[HSE06+rVV10 on r2SCAN+rVV10 geometries] single Sr atom on suspended single-layer InSe with one V_Se in the top face (remark: not checked against measurements; a trap on the path costs more to leave; leaving the opening costs more): penetration barrier from above, relative to the landing site = 1.02 eV, out-of-plane diffusion barrier across the sheet from the bottom side, from the landing site = 1.27 eV
[RPBE on r2SCAN+rVV10 geometries] single Hf atom on freestanding 1H-MoSe2 monolayer with two adjacent Se column vacancies (four Se atoms missing) (remark: not checked against measurements; leaving the opening costs more): energy barrier for passing through the monolayer from the landing site = 1.04 eV